SnClF3 [I4_1/a] by a learned potential, on a structure that the potential relaxed and DFT didn't => V_MLIP (MLIP-relaxed geometry, not DFT-relaxed) 21.58 Å³/atom, MLFF formation energy E_form of the MLFF-optimised structure without DFT re-optimisation -2.189 eV/atom, MLIP energy above competing phases (MLIP-relaxed structure, no DFT relaxation) 53 meV atom⁻¹
Bi8Se [P-3m1] by r2SCAN+D4 => crystallographic density Dx 9.79 g/cm^3, E_compound − E_competing phases 96 meV atom⁻¹, electronic density of states at the Fermi level N(EF) 0.76 per eV per atom
Tl2NbSe2 [R3m] by r2SCAN+rVV10 => formation energy -0.66 eV/atom
CoRh3 [Pm-3m], interstitial H by r²SCAN => binding energy Eb of one inserted H atom -0.18 eV, ΔV on adding one H atom 2.3 Å³, difference in total cell magnetic moment (with minus without one interstitial H atom) -0.23 μ_B, net magnetic moment reduction caused by one added H atom 0.23 μ_B
CsMo20Sb8P16 [P-6m2] by GGA-PBEsol => weighted surface energy of the Wulff shape 0.42 J/m², area fraction of the dominant facet family in the Wulff shape 82 %, flatness of the equilibrium crystal shape 8.61, elongation of the Wulff polyhedron 1, sphericity of the equilibrium crystal shape 0.47
Hf18Sn5OsO48 [C2] by r²SCAN => V/N 12.1 Å³/atom
GeSbBr [P-3m1] by r2SCAN+D4 => bulk modulus K 19 GPa
Ba3BeO3(O2) [P2_1] by GGA-PBEsol => formation energy -2.41 eV/atom
NaHf3TaC3S2 [R3m] by r²SCAN => crystallographic density Dx 9.63 g/cm^3, E_compound − E_competing phases 35 meV atom⁻¹, cohesive energy of the solid 6.95 eV/atom, electronic density of states at the Fermi level N(EF) 0.11 per eV per atom
Ag6Ge2SiS9 [Cc] by r2SCAN+rVV10 => formation energy -0.35 eV/atom
NiZn2 [C2/m] by r²SCAN => V/N 12.3 Å³/atom
Mg4Ti3O10 [C2] by HSE => formation energy -3.03 eV/atom
Zr2GeSiAsTe [P4/nmm] by r²SCAN => bulk modulus K 101 GPa
BiVO2F6 [Amm2] by r2SCAN+rVV10 => magnetization M 0.00 μ_B/atom
Ti8AlSi3 [P422] by r²SCAN => crystallographic density Dx 4.33 g/cm^3, E_compound − E_competing phases 48 meV atom⁻¹, cohesive energy of the solid 5.17 eV/atom, electronic density of states at the Fermi level N(EF) 0.56 per eV per atom
Rb2PtGeTe4 [I4/mcm] by r2SCANh => formation energy -0.73 eV/atom